DFT results

PBE0 gives PbPdF₄ [I4/mcm] a high-frequency dielectric constant of 3.03, a wavenumber of the lowest optical phonon at the Γ point of 58 1/cm and a highest Γ-point phonon frequency including LO–TO splitting of 549 1/cm.
DFT-r2SCAN predicts that Li4MgPd6Ag4Si16 [F-43m] has a ΔHf of -0.23 eV per atom.